DFT results

Compound  Space group  System  Theory  Remark  Result
Pt3Mo7W2  Pm  neutral Pt_W, 24-atom cell  HSE03  -  D(E) averaged from about 0.4 eV below to about 0.4 eV above EF 0.639 states/eV per atom
Ga3ZnRh4La2  P-4m2  -  BEEF-vdW  -  D(E) averaged from about 0.4 eV below to about 0.4 eV above EF 0.509 states/eV per atom
V3SnSe8  P-3m1  -  DFT (LDA)  -  D(E) averaged from about 0.4 eV below to about 0.4 eV above EF 0.825 states/eV per atom; spin polarisation of the electronic states near the Fermi level 50.39 %; largest on-site spin moment 0.984 μ_B
inverse Heusler Mn2CoGe  F-43m  Zn substituting for Mn (next to 4 Ge and 4 Mn), 1 in 16  DFT-PBEsol  doubtful  D(E) averaged from about 0.4 eV below to about 0.4 eV above EF 0.718 states/eV per atom; spin polarisation of the electronic states near the Fermi level 61.78 %; total spin moment per cell 25 μ_B; largest on-site spin moment 2.766 μ_B
Zr2SbP  P63/mmc  Sc_Zr, 1 in 16  AM05  -  D(E) averaged from about 0.4 eV below to about 0.4 eV above EF 0.383 states/eV per atom
TaPd5Zn4  P4/mmm  neutral Zn vacancy (site 1 of 2), 40-atom cell  DFT-PBEsol  -  D(E) averaged from about 0.4 eV below to about 0.4 eV above EF 0.340 states/eV per atom
Ti2CaO4  Cmcm  Mn_Ti, 1 in 12  DFT-HSE06  -  D(E) averaged from about 0.4 eV below to about 0.4 eV above EF 0.030 states/eV per atom; spin polarisation of the electronic states near the Fermi level 49.25 %; total spin moment per cell 3 μ_B; largest on-site spin moment 4.257 μ_B
ZnY6Se5  C2/m  neutral Zn_Se (site 3 of 3), 36-atom cell  DFT-PBEsol  -  D(E) averaged from about 0.4 eV below to about 0.4 eV above EF 0.420 states/eV per atom
Sc8Se  P-62m  -  DFT (LDA)  -  D(E) averaged from about 0.4 eV below to about 0.4 eV above EF 1.273 states/eV per atom
AlNi3Y2Si4  P-4m2  neutral Al_i, 30-atom cell  DFT-PBEsol  -  D(E) averaged from about 0.4 eV below to about 0.4 eV above EF 0.296 states/eV per atom
Al7ZnBa2  P-4m2  neutral V_Al (site 1 of 5), 40-atom cell  optPBE-vdW  -  D(E) averaged from about 0.4 eV below to about 0.4 eV above EF 0.351 states/eV per atom
Al4Ni2PtCo  I4/mmm  Si_Al, 1 in 16  HISS  -  D(E) averaged from about 0.4 eV below to about 0.4 eV above EF 0.148 states/eV per atom; spin polarisation of the electronic states near the Fermi level 21.39 %; total spin moment per cell 8.67 μ_B; largest on-site spin moment 1.671 μ_B
Sr5Ge3  I4/mcm  Ga_Ge (8-fold site), 1 in 12  rVV10  -  D(E) averaged from about 0.4 eV below to about 0.4 eV above EF 0.664 states/eV per atom
Ir2Ca3Si4  C2/m  neutral Ir_Ca (15-fold site), 27-atom cell  r2SCAN+SOC  -  D(E) averaged from about 0.4 eV below to about 0.4 eV above EF 0.370 states/eV per atom
Fe3Ge  Pm-3m  Pb_Ge, 1 in 8  DFT (LDA)  -  D(E) averaged from about 0.4 eV below to about 0.4 eV above EF 1.139 states/eV per atom; spin polarisation of the electronic states near the Fermi level -57.06 %; total spin moment per cell 50.14 μ_B; largest on-site spin moment 2.123 μ_B
Zr2V3W  R-3m  neutral Zr-on-V antisite, 24-atom cell  DFT-HSE06  -  D(E) averaged from about 0.4 eV below to about 0.4 eV above EF 1.058 states/eV per atom
Zn6Cu5Pd  Cmmm  -  DFT (LDA)  -  D(E) averaged from about 0.4 eV below to about 0.4 eV above EF 0.286 states/eV per atom
RuMoWV  F-43m  Hf_V, 1 in 8  rSCAN  -  D(E) averaged from about 0.4 eV below to about 0.4 eV above EF 0.904 states/eV per atom
V8Nb3Zr  P3m1  neutral Vac_Nb (next to 3 Nb, 12 V and 1 Zr), 36-atom cell  DFT-PBEsol  -  D(E) averaged from about 0.4 eV below to about 0.4 eV above EF 1.256 states/eV per atom
Al2Y3  P4/mbm  neutral V_Al, 30-atom cell  DFT-PBEsol  -  D(E) averaged from about 0.4 eV below to about 0.4 eV above EF 1.237 states/eV per atom
PtCoNi6  P-6m2  -  PBEsol+SOC  -  D(E) averaged from about 0.4 eV below to about 0.4 eV above EF 1.524 states/eV per atom; largest on-site spin moment 1.862 μ_B; largest absolute orbital contribution to an atom's magnetic moment 0.092 μ_B
CuPdSc2  Fm-3m  neutral V_Sc, 32-atom cell  optB88-vdW  -  D(E) averaged from about 0.4 eV below to about 0.4 eV above EF 0.762 states/eV per atom
Pb3Y  Pm-3m  -  optB88-vdW  -  D(E) averaged from about 0.4 eV below to about 0.4 eV above EF 0.576 states/eV per atom; isotropic shear modulus μ (Hill approximation) 8.70 GPa; aggregate Young's modulus Y (VRH) 24.65 GPa; elastic stiffness constant C11 53.12 GPa; elastic stiffness constant C12 46.75 GPa; elastic stiffness constant C44 16.59 GPa
D011 nickel trialuminide  -  Pd_Ni, 1 in 8  DFT (LDA)  -  D(E) averaged from about 0.4 eV below to about 0.4 eV above EF 0.290 states/eV per atom
iron carbide (Fe3C)  P6322  -  DFT (LDA)  -  D(E) averaged from about 0.4 eV below to about 0.4 eV above EF 0.914 states/eV per atom; spin polarisation of the electronic states near the Fermi level -28.94 %; largest on-site spin moment 1.830 μ_B
V12RuGe3  Pmmm  neutral V-on-Ge antisite (site 1 of 2), 32-atom cell  DFT-PBEsol  -  D(E) averaged from about 0.4 eV below to about 0.4 eV above EF 0.955 states/eV per atom
YbRbO2  R-3m  N_O, 1 in 14  DFT-PBEsol  -  D(E) averaged from about 0.4 eV below to about 0.4 eV above EF 2.592 states/eV per atom
LuCrO4  I41/amd  -  DFT-PBEsol  -  D(E) averaged from about 0.4 eV below to about 0.4 eV above EF 0.406 states/eV per atom; spin polarisation of the electronic states near the Fermi level 92.75 %; largest on-site spin moment 0.786 μ_B
ReW3SSe7  Pm  N_Se (site 5 of 7), 14.3% N  DFT (LDA)  -  D(E) averaged from about 0.4 eV below to about 0.4 eV above EF 0.160 states/eV per atom; total spin moment per cell 0.000 μ_B; largest on-site spin moment 0.000 μ_B
Ti3VC2N2  Cm  neutral B interstitial, 32-atom cell  DFT-HSE06  -  D(E) averaged from about 0.4 eV below to about 0.4 eV above EF 0.277 states/eV per atom
HfZr2MoN4  P3m1  -  DFT-PBEsol  -  D(E) averaged from about 0.4 eV below to about 0.4 eV above EF 0.512 states/eV per atom
W4Mo  I4/m  -  HLE17  -  D(E) averaged from about 0.4 eV below to about 0.4 eV above EF 0.591 states/eV per atom